DFT results

r2SCAN+rVV10 gives a Si atom (bonded to 3 Ru of the surface) of reacted SiI4 (split into Si (on Ru) and 4 × I (on Ru)) on pristine ruthenium (0001) substrate (surface coverage 0.99 nm⁻²) (remark: other products may be lower) a shortest Si–Ru bond length to the surface of 2.30 Å, a longest Si–Ru(surf) bond length of 2.58 Å and a height above the topmost non-hydrogen atom of the adsorbate-free surface of 1.8 Å.